{"formula": "a-Ta16.6Sc8.3Hf5.4Si1.6O68.1", "xc": "r²SCAN+rVV10", "remark": "a learned potential made the glass", "density [g/cm³]": 7.149, "Young's modulus [GPa]": 111, "mean coordination of the cations": 5.88, "mean bond length [Å]": 2.023, "formation energy [eV/atom]": -3.32}
{"formula": "a-Zn20.8Ge12.5In8.3O58.3", "xc": "r²SCAN+rVV10", "remark": "a learned potential made the glass", "density [g/cm³]": 5.347, "Young's modulus [GPa]": 84.8, "mean coordination of the cations": 4.51, "mean bond length [Å]": 1.968, "formation energy [eV/atom]": -1.68}
{"formula": "amorphous Ge32As12Se28Te28", "xc": "r²SCAN+rVV10", "remark": "a learned potential made the glass", "density [g/cm³]": 4.870, "Young's modulus [GPa]": 20.3, "mean coordination": 2.75, "mean bond length [Å]": 2.521, "formation energy [eV/atom]": -0.0423}
{"formula": "a-Zr–Al–Sc–O–N (29.7 at.% Zr, 4.8 at.% Al, 2.2 at.% Sc, 50.7 at.% O and 12.7 at.% N)", "xc": "r²SCAN+rVV10", "remark": "a learned potential made the glass", "density [g/cm³]": 5.245, "Young's modulus [GPa]": 147, "mean coordination of the cations": 6.03, "mean bond length [Å]": 2.114, "formation energy [eV/atom]": -3.18}
{"formula": "a-Al–Si–O–N (25.9 at.% Al, 13.4 at.% Si, 51 at.% O and 9.7 at.% N)", "xc": "r²SCAN+rVV10", "remark": "a learned potential made the glass", "density [g/cm³]": 2.937, "Young's modulus [GPa]": 146, "mean coordination of the cations": 4.32, "mean bond length [Å]": 1.775, "formation energy [eV/atom]": -2.76}
{"formula": "a-Ta15.7Ti15.1O69.3", "xc": "r²SCAN+rVV10", "remark": "a learned potential made the glass", "density [g/cm³]": 6.118, "Young's modulus [GPa]": 104, "mean coordination of the cations": 5.66, "mean bond length [Å]": 1.944, "formation energy [eV/atom]": -3.14}
{"formula": "a-La26.8Hf11O62.2", "xc": "r²SCAN+rVV10", "remark": "a learned potential made the glass", "density [g/cm³]": 7.015, "Young's modulus [GPa]": 84.7, "mean coordination of the cations": 6.42, "mean bond length [Å]": 2.371, "formation energy [eV/atom]": -3.72}
{"formula": "a-Sn17.5Hf8.4Si3.9W2.6O67.5", "xc": "r²SCAN+rVV10", "remark": "a learned potential made the glass", "density [g/cm³]": 6.665, "Young's modulus [GPa]": 107, "mean coordination of the cations": 5.69, "mean bond length [Å]": 2.029, "formation energy [eV/atom]": -2.39}
{"formula": "a-Sn11Ga10.6In10.6Zn7.1O60.8", "xc": "r²SCAN+rVV10", "remark": "a learned potential made the glass", "density [g/cm³]": 6.220, "Young's modulus [GPa]": 108, "mean coordination of the cations": 5.20, "mean bond length [Å]": 2.044, "formation energy [eV/atom]": -1.80}
{"formula": "amorphous Al57Ti37W6 oxide", "xc": "r²SCAN+rVV10", "remark": "a learned potential made the glass", "density [g/cm³]": 3.869, "Young's modulus [GPa]": 130, "mean coordination of the cations": 5.06, "mean bond length [Å]": 1.872, "formation energy [eV/atom]": -3.15}
{"formula": "amorphous Sb33Se67", "xc": "r²SCAN+rVV10", "remark": "a learned potential made the glass", "density [g/cm³]": 5.111, "Young's modulus [GPa]": 19.5, "mean coordination": 2.51, "mean bond length [Å]": 2.619, "formation energy [eV/atom]": -0.131}
{"formula": "amorphous Ge40Te35S25", "xc": "r²SCAN+rVV10", "remark": "a learned potential made the glass", "density [g/cm³]": 4.588, "Young's modulus [GPa]": 25.2, "mean coordination": 2.79, "mean bond length [Å]": 2.499, "formation energy [eV/atom]": -0.0661}
{"formula": "a-Si17.5Al10.2Hf7.4O65", "xc": "r²SCAN+rVV10", "remark": "a learned potential made the glass", "density [g/cm³]": 3.987, "Young's modulus [GPa]": 105, "mean coordination of the cations": 4.53, "mean bond length [Å]": 1.805, "formation energy [eV/atom]": -3.16}
{"formula": "amorphous Si84Sr16 oxynitride with 73% N", "xc": "r²SCAN+rVV10", "remark": "a learned potential made the glass", "density [g/cm³]": 3.144, "Young's modulus [GPa]": 145, "mean coordination of the cations": 4.43, "mean bond length [Å]": 1.957, "formation energy [eV/atom]": -1.61}
{"formula": "amorphous Ta48Ti26W26 oxide", "xc": "r²SCAN+rVV10", "remark": "a learned potential made the glass", "density [g/cm³]": 6.234, "Young's modulus [GPa]": 75.0, "mean coordination of the cations": 5.43, "mean bond length [Å]": 1.914, "formation energy [eV/atom]": -2.84}
{"formula": "amorphous TiWAl alloy (atomic ratio Ti:W:Al = 56:24:20)", "xc": "DFT (r2SCAN)", "remark": "a learned potential made the glass", "density [g/cm³]": 7.642, "mean coordination": 12.4, "mean bond length [Å]": 2.869, "formation energy [eV/atom]": 0.00988}
{"formula": "melt-quenched amorphous Co-P-B (20 at.% P and 5 at.% B, balance Co)", "xc": "DFT (r2SCAN)", "remark": "a learned potential made the glass", "density [g/cm³]": 7.951, "mean coordination": 11.8, "mean bond length [Å]": 2.444, "formation energy [eV/atom]": -0.113}
{"formula": "amorphous Zr58Hf42 oxynitride with 20% N", "xc": "r²SCAN+rVV10", "remark": "a learned potential made the glass", "density [g/cm³]": 7.263, "Young's modulus [GPa]": 147, "mean coordination of the cations": 6.23, "mean bond length [Å]": 2.137, "formation energy [eV/atom]": -3.25}
{"formula": "a-GeSiTe (atomic ratio Ge:Si:Te = 12:8:80)", "xc": "r²SCAN+rVV10", "remark": "a learned potential made the glass", "density [g/cm³]": 5.319, "Young's modulus [GPa]": 19.6, "mean coordination": 2.50, "mean bond length [Å]": 2.693, "formation energy [eV/atom]": 0.0695}
{"formula": "amorphous Fe83P10B7", "xc": "DFT (r2SCAN)", "remark": "a learned potential made the glass", "density [g/cm³]": 7.232, "mean coordination": 12.2, "mean bond length [Å]": 2.538, "formation energy [eV/atom]": -0.0142}
{"formula": "a-Ti23Hf7.7Zr2.7O66.7", "xc": "r²SCAN+rVV10", "remark": "a learned potential made the glass", "density [g/cm³]": 5.512, "Young's modulus [GPa]": 138, "mean coordination of the cations": 6.01, "mean bond length [Å]": 2.008, "formation energy [eV/atom]": -3.43}
{"formula": "a-Hf24.6Ta6.1Zr1.6O67.7", "xc": "r²SCAN+rVV10", "remark": "a learned potential made the glass", "density [g/cm³]": 9.092, "Young's modulus [GPa]": 139, "mean coordination of the cations": 6.39, "mean bond length [Å]": 2.087, "formation energy [eV/atom]": -3.58}
{"formula": "a-Hf24.1Ta4.6Zr3.9O67.4", "xc": "r²SCAN+rVV10", "remark": "a learned potential made the glass", "density [g/cm³]": 8.944, "Young's modulus [GPa]": 148, "mean coordination of the cations": 6.48, "mean bond length [Å]": 2.097, "formation energy [eV/atom]": -3.62}
{"formula": "amorphous CoHfTa alloy (atomic ratio Co:Hf:Ta = 79:16:5)", "xc": "DFT (r2SCAN)", "remark": "a learned potential made the glass", "density [g/cm³]": 10.96, "mean coordination": 12.4, "mean bond length [Å]": 2.627, "formation energy [eV/atom]": -0.0312}